Simulation summary

crystal; symmetry; method; remark; magnetic moment [Bohr magnetons per atom]
monoclinic V₅F₁₈; C2/m, #12; r2SCAN+U; the magnetic order is undecided; 0.22
monoclinic PdEuGe; P2₁/c, #14; DFT (r2SCAN); -; 2.32